rutile-structured TiO₂ with 1 lead substituted for titanium and 1 missing oxygen atom per 16 formula units, stress-free Cm structure, most stable atomic arrangement found, ideal rutile cell setting (a ≤ b) by r2SCAN+rVV10 (remark: not checked against measurements; the rutile cell is partly reconstructed; the rutile cell can't hold a distortion that may lower it) -> lattice parameter along the a axis 4.627 Å, lattice parameter b 4.627 Å, unit-cell dimension c 2.963 Å, cell volume divided by the number of formula units 31.71 Å^3, largest absolute difference between a cell angle and 90° 1.1 degrees